DFT results

With evGW0@r²SCAN, we obtain for a neutral Se vacancy (next to 2 Cd and 2 Zn) in Cd<sub>2</sub>HgZnSe<sub>4</sub> (Amm2, No. 38) (calculated in a cell of 32 atoms) a calculated widest DOS gap near the Fermi level E<sub>F</sub> of 1.294 eV and a calculated HOMO-LUMO energy gap ΔE<sub>HL</sub> of 1.294 eV.

With HSE06, we obtain for Ir5In2Sn5 (I4mm) (remark: doubtful: the average over energy may be far from the value at the Fermi level itself, and can even change the other way) a density of states within about 0.4 eV of the Fermi energy of 0.329 states/eV per atom.

Calculations on Al<sub>3</sub>AsSb<sub>2</sub> (I-4m2, No. 119) with PBEsol+D3 yield an effective mass of electrons of 0.13 m0.

With LDA, we obtain for a neutral In vacancy (site 1 of 2) in CaIn<sub>2</sub>SnO<sub>6</sub> (R3, No. 146) (calculated in a cell of 30 atoms) a total magnetic moment per cell of 3 Bohr magnetons.

Calculations on neutral Cu at an interstitial site in CaMgF<sub>4</sub> (C2/c, No. 15) (24 atoms per supercell, pure elements as reference) with r²SCAN yield a formation energy E<sub>f</sub> of 5.19 eV.

With r²SCAN+D3(BJ), we obtain for ZrTiSn<sub>2</sub>S<sub>4</sub>Se<sub>4</sub> (P-1, No. 2) a formation energy from the elements of -0.98 eV atom⁻¹.

With PBEsol, we obtain for the LaCu<sub>2</sub>P<sub>2</sub>(100) surface (I4/mmm, No. 139) (film thickness 7.7 Å) a work function Φ of 4.15 eV.

Calculations on Cd4As7P (P1) with r²SCAN yield an average volume per atom of 27.0 A^3/atom.